Calculated properties

N at the Σ9 (221)[1-10] symmetric tilt grain boundary in bcc Mo (one solute atom per 0.89 nm²) was studied in RPBE (remark: the same calculation in r2SCAN missed its lab check), where its solute trapping energy at the most stable trap site relative to an interstitial site in bulk Mo, negative if trapped equals -2.21 eV.